* C12TeF10 in P21, (101) surface: r2SCAN+D4 γ_surf 0.10 J/m^2
* TaNbTc₂(331) in Fm3̄m, #225: r²SCAN workfunction 4.17 eV